Computed values

| Compound | Case | Theory | Remark | C_Q (e²qQ/h) of ¹⁷O [MHz] |
|---|---|---|---|---|
| amorphous InGaZnO4 quenched at 3 K/ps | O atom (bonded to 3 In; 3.25 Å from the defect) at interstitial H (charge +1; as a hydroxyl; nearest metals Zn at 2.4 Å, Zn at 2.4 Å, In at 2.6 Å, Zn at 2.7 Å and In at 2.9 Å) | HSE06 on r²SCAN geometries | such values missed their lab check; a learned potential made the glass | 4.93 |